Computed values

Within GGA-PBEsol, InF3 in R-3c is found to have a computed smallest direct gap of 4.267 eV. In the lab, it shows a band gap of 8.2 eV.

rock-salt MgS in Fm-3m was studied in HSE06@PBE, where its computed smallest direct gap equals 4.966 eV.

Within GGA-PBEsol, hexagonal diamond Si in P63/mmc (at 4 GPa) is found to have a computed smallest direct gap of 1.068 eV. Experimentally, Si (Fd-3m) at ambient pressure has a smallest direct gap of 3.4 eV (300 K).

Within GGA-PBE, cubic boron arsenide (at 6 GPa) is found to have a computed smallest direct gap of 3.298 eV. Experiment gives BAs (F-43m) at ambient pressure a smallest direct gap of 4.12 eV (298 K, ellipsometry).

Within GGA-PBE, antifluorite sodium selenide in Fm-3m (-2% biaxial strain in the (110) plane) is found to have a computed smallest direct gap of 2.141 eV.

Within GW (G₀W₀@PBE), rock-salt quicklime (+3% uniaxial strain along [001]) is found to have a computed smallest direct gap of 6.328 eV. As measured, unstrained CaO (NaCl structure, Fm-3m) has a smallest direct gap of 6.88 eV (2 K, at X).

TiSiC2 in P-4m2 was studied in GGA-PBE, where its computed smallest direct gap equals 0.432 eV.

Within GGA-PBEsol, marcasite-type OsAs2 is found to have a computed smallest direct gap of 0.933 eV.

parascandolaite (potassium magnesium trifluoride) was studied in r2SCAN+rVV10, where its computed smallest direct gap equals 8.690 eV.

InAl2N3 in I-4m2 was studied in HSE06@PBE, where its computed smallest direct gap equals 2.910 eV.

MgHgS2 in P-4m2 (-1% uniaxial strain along [001]) was studied in GW (G₀W₀@PBE), where its computed smallest direct gap equals 1.971 eV.

NaCl-type strontium selenide was studied in LDA, where its computed smallest direct gap equals 2.582 eV. When it is measured, the smallest direct gap is 4.47 eV (NaCl type, single crystal, 2 K, direct gap at X point).